low-density amorphous InGaZnO₄ (5.53 g/cm³), O atom (bonded to 3 In; 2.82 Å from the defect) at interstitial H (charge +1; as a hydroxyl; nearest metals Zn at 2.3 Å, Zn at 2.4 Å, In at 2.5 Å, Ga at 2.7 Å and Ga at 3.4 Å) / LAK on r2SCAN geometries (remark: such values missed their lab check; a learned potential made the glass) / ¹⁷O quadrupole coupling C_Q (eQV_zz/h): 5.14 MHz